1. (2×2) reconstruction of clean InP(111)A, reaction AsH2C(CH3)3(g) → AsHC(CH3)3* + H* (dissociative adsorption; AsHC(CH3)3 goes to the In atom and H to the P atom) at two bonded surface atoms (bare In and bare P), lateral cell area of 1.80 nm²: r2SCAN+rVV10 As-In internuclear distance across the new bond in the optimized product structure 2.63 angstrom, H-P internuclear distance across the new bond in the optimized product structure 1.42 angstrom